Task: estimate the r2SCAN meta-GGA result for orthorhombic B2Mn6Si (Immm).
Answer: modulus of rigidity (G) 119 GPa and modulus of elasticity 280 GPa

Q: What does r2SCAN meta-GGA give for Ba5Ru2O9(O2) (C2/c)?
A: The modulus of rigidity (G) is 42 GPa and the modulus of elasticity is 110 GPa.

Q: What does r2SCAN+U give for triclinic lithium tetramolybdate (P-1)?
A: The modulus of rigidity (G) is 25 GPa and the modulus of elasticity is 66 GPa.

Q: What does r2SCAN meta-GGA give for orthorhombic TiW3 (Immm)?
A: The modulus of rigidity (G) is 94 GPa and the modulus of elasticity is 252 GPa.

Q: What does r2SCAN meta-GGA give for HfMoN2 (P4/mmm)?
A: The modulus of rigidity (G) is 126 GPa and the modulus of elasticity is 329 GPa.

Q: What does r2SCAN meta-GGA give for cubic As4CaTh3 (Pm-3m)?
A: The modulus of rigidity (G) is 51 GPa and the modulus of elasticity is 130 GPa.

Q: What does r2SCAN+U give for distorted infinite-layer CaFeO2?
A: The modulus of rigidity (G) is 48 GPa and the modulus of elasticity is 126 GPa.

Q: What does r2SCAN meta-GGA give for orthorhombic CoSiTa (Pnma)?
A: The modulus of rigidity (G) is 150 GPa and the modulus of elasticity is 377 GPa.

Task: estimate the r2SCAN meta-GGA result for orthorhombic Cd2O3Zn (Imm2).
Answer: modulus of rigidity (G) 22 GPa and modulus of elasticity 62 GPa

Q: What does r2SCAN+U give for Mg4FeO5 (C2/m)?
A: The modulus of rigidity (G) is 93 GPa and the modulus of elasticity is 233 GPa.

Q: What does r2SCAN meta-GGA give for half-Heusler NiSbTi?
A: The modulus of rigidity (G) is 66 GPa and the modulus of elasticity is 169 GPa.

Task: estimate the r2SCAN+rVV10 result for defect chalcopyrite CdGa2Te4 (I-4).
Answer: modulus of rigidity (G) 18 GPa and modulus of elasticity 46 GPa

Task: estimate the r2SCAN+rVV10 result for orthorhombic Ba3I2Si (Fddd).
Answer: modulus of rigidity (G) 13 GPa and modulus of elasticity 32 GPa

Q: What does r2SCAN+rVV10 give for Pb3Ga4O12 (P-1)?
A: The modulus of rigidity (G) is 46 GPa and the modulus of elasticity is 126 GPa.

Task: estimate the r2SCAN meta-GGA result for rhombohedral Cu3LiSi (R3m).
Answer: modulus of rigidity (G) 47 GPa and modulus of elasticity 124 GPa

Task: estimate the r2SCAN+rVV10 result for RbInTe2 (I4/mcm).
Answer: modulus of rigidity (G) 13 GPa and modulus of elasticity 33 GPa

Q: What does r2SCAN meta-GGA give for orthorhombic B2FeMn (Pmc2_1)?
A: The modulus of rigidity (G) is 176 GPa and the modulus of elasticity is 404 GPa.

Task: estimate the r2SCAN+U result for Co3(BO3)(PO4) (Cm).
Answer: modulus of rigidity (G) 46 GPa and modulus of elasticity 121 GPa

Q: What does r2SCAN meta-GGA give for tetragonal O4Pd2Y (I4_1/a)?
A: The modulus of rigidity (G) is 66 GPa and the modulus of elasticity is 177 GPa.

Q: What does r2SCAN+rVV10 give for orthorhombic tetraindium tritelluride (Pnnm)?
A: The modulus of rigidity (G) is 18 GPa and the modulus of elasticity is 44 GPa.

Task: estimate the GGA-PBEsol result for tetragonal CaCoNiSi2 (I-4m2).
Answer: modulus of rigidity (G) 64 GPa and modulus of elasticity 162 GPa

Q: What does r2SCAN meta-GGA give for Ba3Ru2O7 (I4/mmm)?
A: The modulus of rigidity (G) is 68 GPa and the modulus of elasticity is 175 GPa.

Q: What does r2SCAN meta-GGA give for orthorhombic Ca5SSe4 (Immm)?
A: The modulus of rigidity (G) is 37 GPa and the modulus of elasticity is 91 GPa.

Task: estimate the r2SCAN+U result for monoclinic Li4Ni3O16Sb2Ti3 (Cm).
Answer: modulus of rigidity (G) 72 GPa and modulus of elasticity 185 GPa

Q: What does r2SCAN meta-GGA give for orthorhombic GeY3 (Pnma) (nonmagnetic calculation)?
A: The modulus of rigidity (G) is 31.8 GPa and the modulus of elasticity is 80 GPa.

Q: What does r2SCAN+U give for monoclinic Li3MnO6Sb (C2)?
A: The modulus of rigidity (G) is 55 GPa and the modulus of elasticity is 139 GPa.

Q: What does r2SCAN+U give for perovskite dysprosium orthogallate?
A: The modulus of rigidity (G) is 95 GPa and the modulus of elasticity is 248 GPa.

Q: What does r2SCAN+rVV10 give for trigonal Ca5H2O6 (P-3m1)?
A: The modulus of rigidity (G) is 26 GPa and the modulus of elasticity is 71 GPa.

Task: estimate the r2SCAN meta-GGA result for spinel cadmium indium oxide.
Answer: modulus of rigidity (G) 48 GPa and modulus of elasticity 129 GPa

Q: What does r2SCAN+rVV10 give for monoclinic Ag2CdS4Si (Pc)?
A: The modulus of rigidity (G) is 15 GPa and the modulus of elasticity is 41 GPa.

Q: What does r2SCAN meta-GGA give for trigonal disodium hexafluoroiridate (P-31m)?
A: The modulus of rigidity (G) is 22 GPa and the modulus of elasticity is 58 GPa.

Task: estimate the r2SCAN meta-GGA result for hexagonal AlPd2Y (P6_3/mmc).
Answer: modulus of rigidity (G) 38.5 GPa and modulus of elasticity 104 GPa